Computed values

With HSE06 ΔSCF on r2SCAN+rVV10 geometries, we obtain for a Zn atom (in C2H5Zn; bonded to C, and to Ge of the surface) of the adsorbed product of the step Ge-H* + ZnEt2 → Ge-ZnEt* + C2H6 on Ge(100)-(2×1) with the dangling bond of every dimer atom saturated by one H (coverage = 0.78/nm2) (remark: not checked against measurements; the product may have lower forms) a ΔBE of Zn 2p3/2 vs. 2-fold C-coordinated Zn in gas-phase Zn(C2H5)2 of -1.31 eV.
Calculations on a surface Zn atom (bonded to 4 O; 1.3 Å below the adsorbate-free surface's top heavy atom) beside the adsorbed product of the step O-H* + Sn(OMe)4 → O-Sn(OMe)3* + MeOH on hydroxylated wurtzite ZnO(0001), with 5.6 bridging OH per nm² (coverage 0.92 per nm²) with PBEsol ΔSCF on r2SCAN+rVV10 geometries (remark: its lab check passed, but had no case like this; the slab has an unscreened polarization field; the slab's own field lowers the top's lines by roughly 0.2 eV against the substrate's; the product may have lower forms) yield a XPS chemical shift of Zn 2p3/2 from the substrate component of 0.57 eV.
With PBEsol ΔSCF on r2SCAN+rVV10 geometries, we obtain for a surface Zn atom (bonded to 3 O, and to C of the adsorbate; 0.7 Å below the adsorbate-free surface's top heavy atom) beside intact adsorbed Pt(MeCp)Me3 on amorphous InGaZnO$_4$ surface with OH at an areal density of 6.9 nm⁻² (coverage = 0.86/nm2) (remark: its lab check passed, but had no case like this; one small patch, and a learned potential made the glass; the surface is metastable, as it has a lower form; partly dissociated, with a bond stretched by over 18%; a bond of the surface opens) a XPS chemical shift of Zn 2p3/2 from the substrate component of 0.50 eV.